compound; case; functional; Si-F distance at the transition state (a bond that the reaction forms) [Å]; Si-Ir distance at the transition state (a bond that the reaction breaks) [Å]; F-Ir distance at the transition state (a bond that the reaction breaks) [Å]; lower bound on the transition state's imaginary frequency [cm-1]
uncovered Ir(111) surface; "reaction F* + SiF3* → SiF4 (ligand's removal by a reducing agent's fragment; following SiF4 → SiF3* + F*; the grafted Si is bonded to one Ir of the surface), 1.02 nm² cell"; r2SCAN+rVV10; 1.68; 2.77; 2.25; 125